Simulation summary

Within r2SCAN+rVV10, Hg3Te2Br2 (#199) is found to have a density of 7.70 g/cm3, an energy above the convex hull of competing phases of -57 meV/atom and a cohesive energy of 1.87 eV atom⁻¹. Measurements on it find a density of 7.59 g/cm³ (cubic, calculated from X-ray cell).
CsNa2Sb (#59) was studied in r2SCAN+rVV10, where its density equals 3.28 g/cm3, its energy above the convex hull of competing phases equals 5 meV/atom and its cohesive energy equals 2.02 eV atom⁻¹.
Sr4Mo4O11 (P4/mmm) was studied in r²SCAN, where its density equals 6.05 g/cm3, its energy above the convex hull of competing phases equals 100 meV/atom, its cohesive energy equals 5.70 eV atom⁻¹ and its electronic DOS g(E_F) equals 0.08 per eV per atom.
Within r2SCAN+U+rVV10, AgCoPO4 (#62) is found to have a density of 5.32 g/cm3 and an energy above the convex hull of competing phases of 47 meV/atom.
YRuB2 (Pnma) was studied in r²SCAN, where its density equals 7.06 g/cm3, its energy above the convex hull of competing phases equals 2 meV/atom, its cohesive energy equals 6.35 eV atom⁻¹ and its electronic DOS g(E_F) equals 0.63 per eV per atom.
stannite CuZn2GaS4 was studied in r²SCAN, where its density equals 4.27 g/cm3, its energy above the convex hull of competing phases equals 3 meV/atom and its cohesive energy equals 3.53 eV atom⁻¹.
YHf3N4 (P63/mmc) was studied in r²SCAN, where its density equals 11.55 g/cm3, its energy above the convex hull of competing phases equals 39 meV/atom, its cohesive energy equals 7.20 eV atom⁻¹ and its electronic DOS g(E_F) equals 0.28 per eV per atom.
Within r²SCAN, ZrP2Se6 (#146) is found to have a density of 3.98 g/cm3, an energy above the convex hull of competing phases of -12 meV/atom and a cohesive energy of 3.68 eV atom⁻¹.
Ta5Mo11 (#123) was studied in r²SCAN, where its density equals 12.50 g/cm3, its energy above the convex hull of competing phases equals 1 meV/atom, its cohesive energy equals 6.53 eV atom⁻¹ and its electronic DOS g(E_F) equals 0.42 per eV per atom.
AgMgF3 (#74) was studied in r²SCAN, where its density equals 5.28 g/cm3 and its cohesive energy equals 4.22 eV atom⁻¹.
Within r²SCAN, CaCuP (P63/mmc) is found to have a density of 4.08 g/cm3, an energy above the convex hull of competing phases of -133 meV/atom, a cohesive energy of 4.13 eV atom⁻¹ and an electronic DOS g(E_F) of 0.04 per eV per atom.
Within r²SCAN, Mn3Rh (Cmcm) is found to have a density of 7.85 g/cm3, an energy above the convex hull of competing phases of 20 meV/atom, a cohesive energy of 4.09 eV atom⁻¹ and an electronic DOS g(E_F) of 0.41 per eV per atom.
Within r²SCAN, NiPdSi2 (#26) is found to have a density of 6.90 g/cm3, an energy above the convex hull of competing phases of 29 meV/atom, a cohesive energy of 5.00 eV atom⁻¹ and an electronic DOS g(E_F) of 0.25 per eV per atom.
Cu2CoO4 (#227) was studied in r2SCAN+U, where its density equals 5.91 g/cm3, its energy above the convex hull of competing phases equals 19 meV/atom and its electronic DOS g(E_F) equals 0.06 per eV per atom.
Within r²SCAN, MgPd4H4 (#87) is found to have a density of 8.63 g/cm3, an energy above the convex hull of competing phases of 19 meV/atom, a cohesive energy of 3.31 eV atom⁻¹ and an electronic DOS g(E_F) of 0.18 per eV per atom.
Within r2SCAN+rVV10, Sb3O4F (P2/c) is found to have a density of 5.85 g/cm3, an energy above the convex hull of competing phases of 9 meV/atom and a cohesive energy of 4.21 eV atom⁻¹.